DFT results

[RPBE] Cl at the coincidence-lattice interface between Rh(111) and Si-terminated 3C-SiC(111), interfacial solute density of one atom per 0.75 nm², 4:3 surface cells in coincidence at 30°, SiC side strained by 0.7% and 0.7% (remark: not checked against measurements; an idealized interface, with no sites tried inside the SiC): energy change on moving the solute from a substitutional site in bulk Rh to the most stable segregation site = -1.06 eV
[ωB97X-D3(BJ)] gaseous MoCl4(NCMe)⁺, doublet, cation of: (acetonitrile)tetrachloromolybdenum: maximum Hirshfeld Nα − Nβ on one Cl atom = 0.09, Hirshfeld spin population on the acetonitrile ligand = 0.02
[r2SCAN on r2SCAN+rVV10 geometries] α-cristobalite SiO2(101) with 2.4 OSiMe3 and 2.4 OH per nm², C atom (in a molecule with no bond to the surface; bonded to H, O and 2 C) of intact adsorbed iPrOH, coverage 0.61 per nm² (remark: one of several forms of this termination): ground-state Bader charge of C = 0.48 e, Bader charge on core-ionised C, counting the hole's positive charge = -0.58 e, increase in the adsorbate's Bader electron population with the core hole (an overestimate of the charge transfer) = 0.09
[DFT (PBEsol)] hydroxylated α-Al2O3(0001) (15.3 bridging OH/nm²), band of the Mo-F stretch of F bonded to Mo (2 modes per cell) at the reacting site before the step O-MoF5* + H2O → O-MoF4(OH)* + HF (earlier: MoF6 binds at O-H and loses F as HF), 1.4 nm² surface cell (remark: not checked against measurements): absolute IR intensity A per cell (E-field perpendicular to the surface) = 89 km/mol
[scalar-relativistic CCSD(T)] two-atom system of uncharged N and Cd in free space, vs. Ecm, classical scattering on the repulsive part of V(r), lowest state found (remark: not checked against measurements): elastic momentum-transfer cross section Qm at 100 eV = 2.75 Å², elastic momentum-transfer cross section Qm at 300 eV = 1.60 Å², elastic momentum-transfer cross section Qm at 1000 eV = 0.799 Å², elastic momentum-transfer cross section Qm at 3000 eV = 0.357 Å²
[scalar-relativistic r2SCAN] two-atom system of uncharged S and Cr in free space, lowest electronic state found, interaction energy divided by the bare nuclear Coulomb repulsion (remark: not checked against measurements): φ(r = 0.5 Å) = 0.0727, φ(r = 0.6 Å) = 0.0514, φ(r = 0.7 Å) = 0.0368, φ(r = 0.8 Å) = 0.0251, φ(r = 0.9 Å) = 0.0169, φ(r = 1 Å) = 0.0115
[PBE0-D3(BJ)//ωB97X-D3(BJ)] the gas-phase dissociation W(C2Me2)(CO)4 → W(C2Me2)(CO)3 + CO, C2Me2: 2-butyne (remark: not checked against measurements): bond dissociation energy (BDE) at 0 K = 2.01 eV
[harmonic transition-state theory on RPBE//rev-vdW-DF2] elementary step CH3C(CH2)(CH3)N* + * → CH3C(CH3)N* + CH2* on Mo(111): base-10 logarithm of the forward reaction rate constant in s⁻¹ at 200 °C = 7.4, base-10 logarithm of the forward reaction rate constant in s⁻¹ at 300 °C = 8.5, base-10 logarithm of the forward reaction rate constant in s⁻¹ at 400 °C = 9.2, log10 of the reverse rate constant in s⁻¹ at 300 °C, per site at unit coverages = 4.5